BAs, Si substituting for B in a sheet, 1 in 16; DFT (PBE); electron affinity: 4.56 eV
Zn2MgS3, (010)-oriented film, thickness ≈ 12 Å, indexed as {110} in the underlying cubic cell, Te substituted for the outermost S; revPBE+D3(BJ); electron affinity: 3.03 eV
TiO2(B) (C2/m), (001) surface, 12.7 Å film; DFT (PBE); electron affinity: 4.40 eV; vs lab value: TiO2 (phase not stated): electron affinity 3.9 eV
BaCaGa4P4 (P-3m1), (11-20) surface, 3.9 Å film; revPBE; electron affinity: 2.12 eV
wurtzite cadmium telluride, (11-20) surface plane, t_film = 7.0 Å; DFT (PBE); electron affinity: 3.73 eV; vs lab value: CdTe (zinc blende, F-43m): electron affinity 4.3 eV
MoWO4 (#8), freestanding sheet, thickness of 3 layers; DFT (PBE); electron affinity: 5.49 eV
scandium oxide (Sc2O3) (#167), (0001) surface plane, t_film = 7.1 Å; DFT-LDA; electron affinity: 3.95 eV
niobium nitride (NbN) (#109), (110) surface plane, t_film = 5.1 Å; DFT (PBE); electron affinity: 2.49 eV
AlIn2PAs2 (#44), (010) surface plane, t_film = 6.2 Å; DFT (PBEsol); electron affinity: 4.61 eV
beta-silicon nitride (#176), (0001) surface plane, t_film = 7.3 Å; PBE+D3(BJ); electron affinity: 3.73 eV; vs lab value: Si3N4 (amorphous): electron affinity 2 eV
zinc silicon nitride (ZnSiN2) (#160), (11-20) surface plane, t_film = 6.1 Å; HSE06@PBE; electron affinity: 3.94 eV
BiInSb2Te6 (Cm), sheet, 2 layers; DFT-LDA (remark: doubtful); electron affinity: 4.90 eV
aluminum chloride (AlCl3), Ge at the Al position in a sheet, x_Ge = 25%; BLYP; electron affinity: 6.44 eV
cadmoselite (cadmium selenide), (10-10) surface plane, t_film = 11.2 Å; RPBE; electron affinity: 4.27 eV; vs lab value: CdSe (P63mc): electron affinity 4.95 eV (approximate value)
GaInAs2 (#156), (11-20) surface plane, t_film = 8.3 Å; hybrid DFT (HSE06); electron affinity: 3.56 eV
SiCO4 (#9), (010) surface plane, t_film = 7.8 Å; DFT (PBE); electron affinity: 2.85 eV